First-principles data

Crystal  Space group  System  Functional  Remark  Result
AgPd₂Sr₅  Fmmm  neutral Sr vacancy defect (VSr) (3-fold site), simulation box of 32 atoms  DFT-r2SCAN  -  mean density of states in a window of roughly ±0.4 eV centred on E_F 0.590 states/eV per atom
La2Lu4IrTe2  Amm2  -  DFT-PBEsol  -  mean density of states in a window of roughly ±0.4 eV centred on E_F 0.842 states/eV per atom; highest zone-center phonon frequency of the computed cell 150.4 1/cm
C₃Hf₄N₄Ti₃  R3m  B substituting for C (BC) (site 3 of 3), with 16.7% boron  r2SCAN+SOC  -  mean density of states in a window of roughly ±0.4 eV centred on E_F 0.297 states/eV per atom
LaPd₆Sc  P4/mmm  neutral antisite Sc on the La sublattice (ScLa), simulation box of 32 atoms  DFT-PBEsol  -  mean density of states in a window of roughly ±0.4 eV centred on E_F 0.580 states/eV per atom
CuMgNiSc  F-43m  -  AM05  -  mean density of states in a window of roughly ±0.4 eV centred on E_F 0.668 states/eV per atom
Hf2Ta2C3  R3m  neutral Ta-on-Hf antisite (3-fold site), 28-atom cell  DFT-r2SCAN  doubtful: the average over energy may be far from the value at the Fermi level itself, and can even change the other way  mean density of states in a window of roughly ±0.4 eV centred on E_F 0.381 states/eV per atom
body-centered cubic molybdenum  -  -  WC  -  mean density of states in a window of roughly ±0.4 eV centred on E_F 0.695 states/eV per atom
AgAl₄Cu₂Ir  P3m1  neutral antisite Al on the Cu sublattice (AlCu) (13-fold site), simulation box of 32 atoms  r2SCAN+SOC  -  mean density of states in a window of roughly ±0.4 eV centred on E_F 0.224 states/eV per atom